{"formula": "SrN2I2", "sg": "C2/m", "xc": "r2SCAN+rVV10", "effective mass of electrons normal to the (100) plane [m₀]": 0.51, "electron effective mass me* along the b direction [m₀]": 0.75, "electron m* (∥ c) [m₀]": 4.2}
{"formula": "HgI2", "sg": "Cmc21", "xc": "r2SCAN+rVV10", "electron m* (∥ c) [m₀]": 0.51, "electron effective mass me* along the b direction [m₀]": 1.1, "effective electron mass in the a direction [m₀]": 1.2, "lab value": "HgI2 (phase not stated): electron mass = 0.39 m_e (along c, polaron mass, at 5 K or lower, cyclotron resonance), electron mass = 0.36 m_e (in the basal plane, polaron mass, at 5 K or lower, cyclotron resonance)"}
{"formula": "Pt2SnO6", "sg": "C2/m", "xc": "r2SCAN+rVV10", "electron effective mass at 30° from c* [m₀]": 0.84, "electron effective mass me* along the b direction [m₀]": 1.2, "me* at 6° from [10−1] [m₀]": 1.7}
{"formula": "CaLuCuSe3", "sg": "Cmcm", "xc": "DFT-r2SCAN", "effective electron mass in the a direction [m₀]": 0.33, "electron m* (∥ c) [m₀]": 1.1, "electron effective mass me* along the b direction [m₀]": 1.3}
{"formula": "Tl2AuInBr6", "sg": "P1", "xc": "r2SCAN+rVV10", "me* at 21° from [10−1] [m₀]": 0.47, "me* at 4° from [111] [m₀]": 0.50, "me* at 17° from [01−1] [m₀]": 0.70}
{"formula": "Cs2ZnSiSe4", "sg": "Fddd", "xc": "r2SCAN+rVV10", "electron effective mass me* along the b direction [m₀]": 0.83, "electron m* (∥ c) [m₀]": 0.83, "effective electron mass in the a direction [m₀]": 0.90}
{"formula": "Tl2AuCl4", "sg": "P4/mmm", "xc": "r2SCAN+rVV10", "electron effective mass in the ab plane [m₀]": 5.5}
{"formula": "high-temperature hexagonal BaAl2O4", "xc": "DFT-r2SCAN", "electron effective mass in the ab plane [m₀]": 0.46, "electron m* (∥ c) [m₀]": 0.51}
{"formula": "Mg2NiWO6", "sg": "R3", "xc": "r2SCAN+U", "electron effective mass in the ab plane [m₀]": 4.7, "electron m* (∥ c) [m₀]": 3.6}
{"formula": "C14H16FeN2O6", "sg": "P2_1/c", "xc": "r2SCAN+rVV10", "electron effective mass at 5° from the normal to the bc plane [m₀]": 10, "electron mass 5° off the c-axis [m₀]": 15, "electron effective mass me* along the b direction [m₀]": 17}
{"formula": "Mg2NiO3", "sg": "C2/m", "xc": "r2SCAN+U", "electron effective mass me* along the b direction [m₀]": 4.0, "effective electron mass in the a direction [m₀]": 4.2, "effective mass of electrons along the ab-plane normal [m₀]": 18}
{"formula": "nitratine (NaNO3)", "xc": "DFT-r2SCAN", "electron effective mass in the ab plane [m₀]": 1.9, "electron m* (∥ c) [m₀]": 7.0}
{"formula": "KPtO2", "sg": "Cmcm", "xc": "DFT-r2SCAN", "electron m* (∥ c) [m₀]": 5.5}
{"formula": "Na5UO5", "sg": "C2/m", "xc": "r2SCAN+U", "electron effective mass me* along the b direction [m₀]": 0.71, "electron mass 4° off the c-axis [m₀]": 0.73, "electron effective mass at 4° from the normal to the bc plane [m₀]": 0.99}
{"formula": "Tl2Sr3Cl8", "sg": "C2/m", "xc": "r2SCAN+rVV10", "electron effective mass me* along the b direction [m₀]": 0.53, "electron effective mass at 23° from c* [m₀]": 0.63, "effective electron mass m*e (∥ [10−1]) [m₀]": 0.78}
{"formula": "ThSnI6", "sg": "P-31c", "xc": "r2SCAN+rVV10", "electron effective mass in the ab plane [m₀]": 1.1, "electron m* (∥ c) [m₀]": 0.63}